Computed values

Formula  Symmetry  System  Functional  Adsorption energy of CO in the RPA [eV]
WTi₄Sc₃N₈(110) surface  I4/mmm  -  RPA, on RPBE's structures  -1.12
GaCuGeS₄(001) surface  I-4  sites: 1  RPA, on RPBE's structures  -0.51
PdBa₂Ge₂Si(110) surface  Pmm2  sites: 2  RPA, on RPBE's structures  -0.72
B2 AlIr(110) surface  -  sites: 2  RPA, on RPBE's structures  -1.70
Sn₂Ir₂Mg(11-20) surface  P-3m1  sites: 2  RPA, on RPBE's structures  -1.56
Ni3GeSi5  P-3m1  (0001) surface  RPA, on RPBE's structures  0.15
AgPtW(001) surface  P4/nmm  sites: 2  RPA, on RPBE's structures  -0.05
Rh₄NbMg₄Sc(010) surface  Cmmm  sites: 2  RPA, on RPBE's structures  -0.36
Al₂Ni₃Si₃(001) surface  Pmmn  -  RPA, on RPBE's structures  -1.25
Hg₂Pd₅Pa(001) surface  P4/mmm  sites: 2  RPA, on RPBE's structures  0.50
Zr₆Sc₃K₂O₆N₆(001) surface  Cm  sites: 1  RPA, on RPBE's structures  -0.08
Ru2ZrGa  P4/mmm  (111) surface, sites: 2  RPA, on RPBE's structures  -1.85
iridium ditelluride(100) surface  Pa-3  sites: 2  RPA, on RPBE's structures  -1.08
AlTiRu₂(001) surface  Pmma  sites: 2  RPA, on RPBE's structures  -1.71
Pt₆La₂Si(0001) surface  P-3m1  -  RPA, on RPBE's structures  -0.58
B2 nickel beryllide(110) surface  -  sites: 2  RPA, on RPBE's structures  -1.40
Ga₂MoTiGe₂(311) surface  F222  sites: 2  RPA, on RPBE's structures  -1.72
orthorhombic nickel germanide(111) surface  -  sites: 2  RPA, on RPBE's structures  -1.35
Zn₂Pt₅Hf(001) surface  I4/mmm  sites: 2  RPA, on RPBE's structures  -0.87